Compound  Space group  Case  Theory  Remark  Hf-177 isotropic HFCC [MHz]  ¹⁷⁷Hf dipolar HFC A_dip (A∥ = A_iso + 2A_dip) [MHz]
monoclinic HfO2  P21/c  S–S complex (S_O–S_O), charge -1, spin 1/2, on the O site with 3 Hf at a mean 2.08 Å and the O site with 3 Hf at a mean 2.08 Å, about C1 symmetry, nucleus: Hf with 5 O at 2.08 to 2.38 Å and 2 S at 2.41 to 2.45 Å, with the most spin  DD-PBE0 on HSE06 geometries  hardly checked against measurements for such a metal; the orbital term is left out, and may be large; the isotropic part lacks core polarization  38.6  9.59